The Se self-interstitial in spinel MgEr2Se4 was studied in r²SCAN+rVV10 with HSE06 band edges (remark: 4f levels left out), where its (+/2+) defect level above the top of the valence band equals 0.01 eV, its (+/2+) defect level below the bottom of the conduction band equals 2.18 eV, its (0/+) defect level above the top of the valence band equals 0.43 eV and its (0/+) defect level below the bottom of the conduction band equals 1.76 eV.
In on Cd's site in Cd4TeSe3 in P-43m was studied in r²SCAN+rVV10 with HSE06 band edges (remark: further charges may be stable), where its (0/+) defect level above the top of the valence band equals 1.39 eV and its (0/+) defect level below the bottom of the conduction band equals 0.01 eV.